DFT results

Task: estimate the rev-vdW-DF2 result for the decomposition of surface-bound CH2CHO to surface-bound CHCHO and hydrogen adatom on Mo(321) (remark: not checked against measurements).
Answer: ΔE_rxn (species adsorbed separately) -0.45 eV

Task: estimate the RPBE//rev-vdW-DF2 result for the reaction RuO(OH)* + H* → RuO* + H2O* on Ru(0001) (remark: this method puts whole depositions too far uphill).
Answer: ΔE_rxn (species adsorbed separately) 0.42 eV